Computed values

* trigonal HfTa2Co2CuInSn2 (P3m1): DFT-r2SCAN E_form -0.21 eV per atom
* tetragonal NiPd3Pt2(203) (P4/mmm): DFT-r2SCAN work function Φ 4.92 eV
* hexagonal NiRh2 (P63/mmc): DFT-r2SCAN E_form 0.07 eV per atom
* hexagonal Sr5Pt9P7(11-21) (P-6): r²SCAN+rVV10 γ_surf 1.05 J m-2
* trigonal Ca2SnTe3 (P-3m1), hydrogen at an interstitial site: r²SCAN, against HSE06's band edges donor transition level below the conduction band minimum 0.93 eV, acceptor ionization energy 0.31 eV, ionisation energy of the defect's deepest level with respect to the closer band edge 0.31 eV, formation energy of H_i⁺ at the VBM 1.56 eV
* triclinic BaBi6O4(PO4)4 (P-1): DFT-HSE06 (remark: without LO-TO splitting) highest-frequency Γ mode without LO–TO splitting 1069 cm-1
* trigonal SrCuRhS3 (P-31m): DFT-r2SCAN bulk modulus B_0 88 GPa
* Cu2Nb4O11 (C2/c): DFT-r2SCAN average volume per atom 12.4 Å^3/atom
* rhombohedral Sr2PbSnTe4 (R-3m): DFT-r2SCAN average volume per atom 36.0 Å^3/atom
* Mg4Zn7O11 (Cc): DFT-r2SCAN calculated density 4.67 g/cc, energy relative to competing phases 37 meV atom⁻¹, cohesive energy 4.27 eV per atom
* hexagonal Ga3O4 (P63mc): DFT-r2SCAN elastic shear modulus 63 GPa, Young's modulus 164 GPa
* tetragonal LiGaSi2N4 (I-4), boron substituting for silicon: the study of a defect (r²SCAN, against HSE06's band edges, with one trapped carrier's self-interaction removed) dopant formation energy at mid-gap 2.14 eV
* tetragonal BaNi2Ge (I4/mcm): a learned potential, on a structure that the potential relaxed and DFT didn't equilibrium volume V_0 from ML force field relaxation only (no DFT relaxation) 23.29 Å^3/atom, ΔE_f with both energy and relaxation from an ML potential instead of DFT -0.169 eV per atom, MLIP energy above competing phases (MLIP-relaxed structure, no DFT relaxation) 249 meV atom⁻¹
* Co2SiP (P21/m), (011) surface, no spin: DFT-r2SCAN work function Φ 5.02 eV
* monoclinic GdTaO4 (P2/c): DFT-HSE06 calculated energy band gap 5.71 eV
* triclinic Mg21Ta10N30 (P1): DFT-r2SCAN calculated density 7.06 g/cc, energy relative to competing phases 27 meV atom⁻¹, cohesive energy 5.52 eV per atom
* orthorhombic Lu2CoRuGa2(011) (Pmc21): RPBE RPBE-calculated nitrogen adsorption energy ΔE_N* -0.90 eV
* GdO (P63/mmc), (11-20) surface: r²SCAN+rVV10 ionization energy 3.25 eV
* CsCl-type LaIn (Pm-3m): DFT-r2SCAN bulk modulus B_0 52 GPa
* rhombohedral Fe9Zn(01-15) (R-3m): DFT-r2SCAN γ_surf 2.26 J m-2
* orthorhombic Ti4CuAu3(100) (Pmm2): DFT-PBEsol γ_surf 1.88 J m-2
* cubic Li6O2Te (Fd-3m): DFT-r2SCAN elastic shear modulus 34 GPa, Young's modulus 82 GPa
* monoclinic Na2GeHTe3O12F (Cm): DFT-r2SCAN calculated energy band gap 1.54 eV
* hexagonal ScMgNb2Al3 (P-6m2): DFT-r2SCAN net magnetic moment μ 0.00 μB per atom